First-principles data

Formula & System & Method & Remark & Modal KE fraction (N neighbour, 2.40 Å from defect F) & Modal KE fraction (N neighbour, 2.33 Å from defect F) & Fraction of the mode's kinetic energy on a Ga atom 1.95 Å from the defect's F atom (larger fraction of 2 such atoms) & Fraction of the mode's kinetic energy on a Ga atom 1.95 Å from the defect's F atom (smaller fraction of 2 such atoms) \\
\hline
gallium nitride & P_N-F_i associate, charge -1, Cs symmetry, local vibrational mode: the 4th highest of 9, mostly of atoms other than the defect's F, in a phonon gap & r²SCAN & the structure may be metastable in r2SCAN & 0.68 & 0.08 & 0.03 & 0.03 \\